Simulation summary

H-adatom-decorated Re_W in isolated 1L 2H-WSe2 / r²SCAN+rVV10 (remark: the same atoms are lower as another defect; not checked against measurements) / formation energy when neutral (from hcp Re, H2 gas and bcc W): 2.56 eV
splitting of SiI(g) into atomic silicon and atomic iodine / CCSD(T)//ωB97X-D3(BJ) (remark: not checked against measurements) / 0 K bond dissociation energy: 2.95 eV
reaction CHCl2Br(g) + e⁻ → CCl2Br⁻(g) + H(g) / r²SCAN-D4//ωB97X-D3(BJ) (remark: not checked against measurements) / 0 K thermochemical threshold energy: 1.66 eV
gaseous ICl, name: iodine monochloride / binary-encounter-Bethe (BEB) theory on Hartree-Fock orbitals with an ωB97M-V threshold (remark: not checked against measurements) / Maxwellian-averaged ionization rate coefficient at an electron temperature of 2 eV: 3.5e-16 m³/s / Maxwellian-averaged ionization rate coefficient at an electron temperature of 3 eV: 2.6e-15 m³/s / Maxwellian-averaged ionization rate coefficient at an electron temperature of 5 eV: 1.5e-14 m³/s / Maxwellian-averaged ionization rate coefficient at an electron temperature of 10 eV: 7e-14 m³/s
gas-phase dissociative ionization e⁻ + ZnEt2(OH2) → ZnEt2⁺ + H2O + 2 e⁻ / ωB97M-V//ωB97X-D3(BJ) (remark: not checked against measurements) / 0 K thermochemical threshold energy: 8.42 eV
pair of neutral Al and K atoms in vacuum, lowest state found, E(AB) − E(A) − E(B) / scalar-relativistic MP2 (remark: not checked against measurements) / pair interaction energy at an interatomic distance of 0.125 Å: 12269.4 eV / pair interaction energy at an interatomic distance of 0.15 Å: 8949.5 eV / pair interaction energy at an interatomic distance of 0.2 Å: 5162.5 eV / pair interaction energy at an interatomic distance of 0.25 Å: 3243.1 eV / pair interaction energy at an interatomic distance of 0.3 Å: 2197.7 eV / pair interaction energy at an interatomic distance of 0.35 Å: 1588.6 eV
reaction Ru(tmm)(CO)3(g) + 11/2 O2(g) → Ru(s) + 7 CO2(g) + 3 H2(g), tmm: trimethylenemethane / ωB97M(2) with measured sublimation enthalpies (remark: the same calculation in ωB97M-V missed its lab check) / ΔH(298 K) of reaction: -23.72 eV
*CH2CHCHCHCHCH → *CH2CHCHCCHCH + *H over Cu(111) / harmonic transition-state theory on optB88-vdW//rev-vdW-DF2 (remark: the same calculation in rev-vdW-DF2 missed its lab check on barriers) / log10(k1/s⁻¹), forward step, T = 200 °C: 0.9 / log10(k1/s⁻¹), forward step, T = 300 °C: 3.0 / log10(k1/s⁻¹), forward step, T = 400 °C: 4.5 / lg(k_rev/s⁻¹) at 300 °C, site-normalised, unit coverages: 7.1
amorphous oxide with a metal composition of In:Ga:Zn = 5:1:3, In atom (bonded to 6 O; 2.74 Å from the defect) at interstitial H (charge -1; as a hydroxyl; nearest metals Zn at 2.3 Å, Zn at 2.6 Å, Zn at 2.6 Å, In at 2.7 Å and Ga at 3.0 Å) / HSE06 on r²SCAN geometries (remark: such values missed their lab check, which had only other elements; a learned potential made the glass; it may ionize in a larger cell; metals trap two of the electrons, and in HSE06 such forms are almost never as stable as charge +1) / ¹¹⁵In quadrupolar coupling constant C_Q: -54 MHz
amorphous SiO2 with 4.1 OH per nm², reaction O-H* + HfCpCl3 → O-Hf(C5H5)Cl2* + HCl (HfCpCl3 = trichloro(cyclopentadienyl)hafnium) at a full inhibitor layer of (dimethylamino)trimethylsilane (bound by SiMe3(NMe2) + H* → SiC3H9* + C2H7N; 2.8 per nm²), 1.45 nm² cell / r²SCAN+rVV10 (remark: not checked against measurements; one patch of a glass that a learned potential made; the slab has a lower form) / ETS relative to the separated reactants: 1.59 eV / activation energy Ea referenced to the adsorbed state: 2.16 eV / increase in TS energy caused by the inhibitor, relative to the uninhibited surface, each at its best site: 2.00 eV / energy of the adsorbed products relative to the separated reactants: 1.19 eV / ΔEr for non-interacting reactants going to non-interacting products: 1.01 eV
the gas-phase dissociation RuO(OH) → RuO + OH / PBE0-D3(BJ)//ωB97X-D3(BJ) (remark: not checked against measurements; a ground state's spin is unsure) / 0 K bond dissociation energy: 3.54 eV
pair of neutral S and Pd atoms in vacuum, energetically lowest electronic state obtained / scalar-relativistic r²SCAN / highest occupied molecular orbital (HOMO) energy at r = 2 Å: -5.56 eV
gaseous ZnMe2, name: dimethylzinc / B2GP-PLYP-D3(BJ)//ωB97X-D3(BJ) / first vertical ionization energy: 9.39 eV
a free-standing (0001) film of 10 cation layers cut from wurtzite (P63mc) AlN, 2×2 cell, with 3 × (F⁻ added on the positive face and H⁺ added on the negative face) per 33 Å² cell / r²SCAN on r²SCAN+rVV10 geometries (remark: not checked against measurements) / surface energy γ (mean of both faces, relative to the crystal and free HF at 0 K): -0.08 J m-2 / excess energy over bulk wurtzite (space group P63mc) and isolated HF at 0 K: -8.4 meV per cation / total-energy change per pair of compensating surface charges, relative to the bare film, with HF consumed (negative if favored): -5.628 eV
zinc blende Ga0.75Sc0.25N with La on 2.08% of the cation sites, stress-free, one quasi-random Ga35Sc12LaN48 cell / DFT (PBEsol) (remark: not checked against measurements) / energy relative to the wurtzite-type (B4) structure: 54.3 meV per formula unit
gaseous MoCl3(OMe)⁺, doublet, cation of: trichloro(methoxo)molybdenum / ωB97X-D3(BJ) / Hirshfeld charge q(Mo): 0.86 e / Hirshfeld q_min(Cl): -0.01 e / most positive Hirshfeld charge on a single Cl atom: 0.03 e / net Hirshfeld charge on the methoxide ligand: 0.13 e / spin population (Hirshfeld) of the molybdenum atom: 0.74 / minimum Hirshfeld atomic spin population ρs(Cl): 0.03
a-In2O3, H atom (neighbours In at 1.80 Å (which has 4 O); nearest O at 2.85 and 2.94 Å) at an O vacancy holding one H (charge 0; as H on metal; the missing O was bonded to 3 In; nearest metals In at 2.1 Å, In at 2.5 Å, In at 2.5 Å, In at 3.3 Å and In at 3.6 Å) / r2SCAN meta-GGA (remark: not checked against measurements; a learned potential made the glass; it may ionize in a larger cell; this form is never the stable one in HSE06) / ¹H isotropic hyperfine parameter a: 35.1 MHz / ¹H hyperfine coupling tensor principal component (smallest in magnitude): 30.4 MHz / ¹H A-tensor principal value (middle by absolute value): 30.8 MHz / ¹H hyperfine coupling tensor principal component (largest in magnitude): 44.0 MHz
Si(100)-(2×1), with one OH and one H on each dimer, and every OH on the same side of the row, Mg atom (bonded to 10 C, and to O of the surface) of intact adsorbed MgCp2, coverage 0.85 per nm² / r²SCAN+rVV10 / smallest bond length d(Mg–C): 2.32 Å / longest Mg–C bond length: 2.49 Å / d(Mg–O_surf): 2.21 Å / z coordinate relative to the highest non-hydrogen atom of the slab without adsorbate: 1.9 Å
amorphous oxide with a metal composition of In:Ga:Zn = 2:1:2, O atom (bonded to 1 In, 2 Ga and 1 Zn at 1.89 to 2.48 Å), sample 4, generated by quenching, no defect introduced / r²SCAN with semicore states (remark: such values missed their lab check; a learned potential made the glass; the sign means little, as η is near 1) / C_Q(¹⁷O): -1.60 MHz
interstitial N at the metastable form of the coincidence interface of Si-terminated NiSi2(111) with N-terminated TiN(111), solute at its lowest-energy site, one per 0.88 nm², with TiN strained -2.8% and -2.8% to fit a 7:12 surface-cell match at 10.9° rotation / r2SCAN meta-GGA (remark: an idealized interface, with no sites tried inside the TiN; the clean interface may be only metastable) / nearest Si neighbor distance of the N solute: 1.66 Å / nearest Ni neighbor distance of the N solute: 2.01 Å / Bader charge of solute N: -2.12 e / Voronoi polyhedral volume of the N solute atom: 11.0 Å³
bcc Mo Σ3 (112)[1-10] coherent twin boundary with H at the boundary, 1.37 solute atoms/nm² / RPBE (remark: the same calculation in r2SCAN missed its lab check) / ΔE_seg of the lowest-energy segregation site vs. the most stable bulk Mo site (negative = favourable): -0.52 eV
Cu-doped coincidence interface between Ru(0001) and Ti(0001), 1.01 nm² of interface per solute atom, supercell with 16:13 surface cells, rotation angle 13.9°, in-plane strains in Ti of 2.2% and 2.2% / r2SCAN meta-GGA (remark: not checked against measurements; an idealized interface, with no sites tried inside the Ti) / solute binding energy at the most stable site relative to a substitutional site in bulk Ru, negative if bound: -0.61 eV
gaseous Ir(NH2)3, name: triamidoiridium / binary-encounter-Bethe (BEB) theory on Hartree-Fock orbitals with an ωB97M-V threshold (remark: not checked against measurements; Hartree-Fock's electronic state may differ from DFT's) / Maxwellian-averaged ionization rate coefficient at an electron temperature of 2 eV: 7.5e-16 m³/s / Maxwellian-averaged ionization rate coefficient at an electron temperature of 3 eV: 4.6e-15 m³/s / Maxwellian-averaged ionization rate coefficient at an electron temperature of 5 eV: 2.4e-14 m³/s / Maxwellian-averaged ionization rate coefficient at an electron temperature of 10 eV: 1.1e-13 m³/s
CaCu2Ge2 in I4/mmm, (111) top surface, current along [1-10], single crystal with fully diffuse surfaces / r²SCAN + a Boltzmann size-effect model (remark: not checked against measurements; its bulk resistivity comes from a calculation that missed its lab check) / resistivity of a 5 nm wide square wire at 295 K: 40.1 μΩ-cm / resistivity of a 10 nm wide square wire at 295 K: 25.8 μΩ-cm / resistivity of a 20 nm wide square wire at 295 K: 18.6 μΩ-cm
wurtzite GaN in P63mc, vacancy of Ga, charge -1, spin 1, about Cs symmetry, nucleus: Ga with 4 N at 1.86 to 1.97 Å, 3.87 Å from the atom with the most spin / PBEsol on HSE06 geometries (remark: the isotropic part lacks core polarization) / A_iso(⁶⁹Ga): -14.8 MHz / axial hyperfine coupling constant b of ⁶⁹Ga (with A∥ = a + 2b): 0.01 MHz
a-InGaZnO4, In atom (bonded to 5 O and 1 H; to 5 O without the defect; 1.88 Å from the defect) at an O vacancy holding one H (charge -1; as H on metal; the missing O was bonded to 3 In; nearest metals In at 1.9 Å, In at 2.0 Å, In at 2.2 Å, Zn at 3.0 Å and In at 3.1 Å) / r2SCAN meta-GGA (remark: not checked against measurements; a learned potential made the glass; it may ionize in a larger cell; metals trap two of the electrons, and in HSE06 such forms are almost never as stable as charge +1; without the cell's charged background, about 0.2 eV higher per unit of positive charge; with the core hole its sign may differ) / initial-state contribution to the In 1s binding energy shift from the average over In atoms in the defect-free film: -0.03 eV / In 1s BE shift (initial state only, same atom, defective minus pristine): 0.12 eV
gas-phase dissociation CF3CF=CHF⁻ → CF3CFCF⁻ + H, parent molecule: (Z)-1,2,3,3,3-pentafluoropropene / ωB97M-V//ωB97X-D3(BJ) (remark: not checked against measurements; the ion is twisted about the double bond; the ion is at best metastable) / energy change on dissociation at 0 K: 2.08 eV
Tl5Y3 in Cmcm, r²SCAN geometry, b < a < c setting / r²SCAN + Boltzmann transport with a constant mean free path (remark: not checked against measurements) / transverse ordinary magnetoresistance Δρ/ρ0 (three-axis mean, B × mean free path = 100 T·nm): 4.8 % / transverse ordinary magnetoresistance Δρ/ρ0 (three-axis mean, B × mean free path = 1000 T·nm): 80 % / longitudinal orbital MR ratio [ρ(B) − ρ(0)]/ρ(0) at Bℓ = 100 T nm, three-axis mean: 2.0 % / longitudinal orbital MR ratio [ρ(B) − ρ(0)]/ρ(0) at Bℓ = 1000 T nm, three-axis mean: 24 %
amorphous Ga-Zn oxide (Ga:Zn = 1:2), Zn atom (with a share of the trapped electrons; neighbours O at 1.94, 2.03 and 2.07 Å; nearest metal Zn at 2.59 Å; 4.35 Å from the defect) at interstitial H (charge -1; as a hydroxyl; nearest metals Zn at 2.3 Å, Zn at 2.4 Å, Ga at 2.6 Å, Ga at 2.6 Å and Ga at 2.9 Å) / r2SCAN meta-GGA (remark: not checked against measurements; a learned potential made the glass; metals trap two of the electrons, and in HSE06 such forms are almost never as stable as charge +1; without the cell's charged background, about 0.2 eV higher per unit of positive charge; with the core hole its sign may differ) / initial-state contribution to the Zn 1s binding energy shift from the average over Zn atoms in the defect-free film: 0.71 eV / Zn 1s BE shift (initial state only, same atom, defective minus pristine): 0.74 eV
H-covered Si(001)-2×1, with one Ge atom just under the site, reaction SiH4(g) + H* → SiH3* + H2(g) (exchange with a surface group; the molecule's Si atom gives one of its own H atoms to the leaving group, and takes the surface's) at a surface Si atom, 2.36 nm² cell / rev-vdW-DF2//r²SCAN+rVV10 (remark: not checked against measurements; a lower path may exist) / Ea (relative to the adsorbed state): 2.29 eV / ETS relative to separated reactants: 2.09 eV / reverse barrier height with respect to the products in their adsorbed state: 2.33 eV / energetic span of the reaction path, desorption included (largest rise from any state to a later one): 2.29 eV
trigonal tellurium in P3121, Si interstitial (Si_{i}) / r²SCAN+rVV10 (remark: this charge state isn't settled) / nearest-neighbour distance dNN of Si (neighbour: Te), charge +4: 2.51 Å
the gas-phase ligand exchange Ti(N(CH3)2)3Cp + AlH3 → TiH(N(CH3)2)2Cp + AlH2(N(CH3)2) / ωB97M-V//ωB97X-D3(BJ) / Eckart tunneling correction factor for the highest transition state at 100 °C: 1 / Eckart tunneling correction factor for the highest transition state at 200 °C: 1 / Eckart tunneling correction factor for the highest transition state at 300 °C: 1 / Eckart tunneling correction factor for the highest transition state at 400 °C: 1